Computed values

compound & space group & case & functional & remark & result \\
\hline
C & - & N substituting for C in a sheet, under +1.5% of biaxial strain in its plane, 12.5% N & SCC-DFTB+LJ (tight binding) & doubtful & net spin magnetic moment per cell 0.000 μB; max. atomic spin moment m$_s$ 0.000 μB \\
In$_3$P$_2$Sb & Imm2 & - & PBEsol & - & mean atomic volume 28.0 Å³ per atom \\
GaScGeSiO$_7$ & P1 & point defect V$_{O}^{0}$ (site 5 of 7), 33-atom cell, from the pure elements & LDA & doubtful: it includes the strain energy of another functional's geometry & formation energy E$_f$ 4.32 eV \\
germanium & - & point defect As$_{Ge}$, 1 in 32 & MS2 & doubtful: it includes the strain energy of another functional's geometry & substitutional energy 0.69 eV \\
NbFeSb & F-43m & - & MACE-MPA-0+D3(BJ) (machine-learned potential) & - & mean atomic volume 16.7 Å³ per atom \\
AgLi$_3$(0001) slab & P6$_3$/mmc & 11.6 Å film & RPBE & - & WF 3.32 eV \\
ordered AlP$_{0.25}$As$_{0.75}$ & Cm & - & LDA & - & theoretical E$_g$ 1.36 eV \\
TaNbN2 & P-6m2 & - & LDA & - & density of states within about 0.4 eV of the Fermi energy 0.193 states/eV per atom \\
ordered Zr$_{0.5}$Ti$_{0.5}$Se$_{1.5}$Te$_{0.5}$ & Pm & two-dimensional structure, 1 layer & LDA & doubtful & density of states within about 0.2 eV of the Fermi energy 0.256 states/eV per atom \\
CaCdAsBr & P-6m2 & (11-20) surface, 7.2 Å film & HSE06 & - & electron affinity χ 2.51 eV \\
TiAl2 & I41/amd & Zn substituting for Al (next to 6 Al and 6 Ti), 1 in 16 & PBE & - & unit cell dimension a 3.967 Å; c 24.23 Å; mean distance between the dopant and its 12 nearest neighbours 2.819 Å; volumetric strain based on volume per atom -0.308 % \\
K2Te & Fm-3m & Sb substituting for Te, 1 in 8 & r2SCAN & doubtful & substitutional energy 2.80 eV \\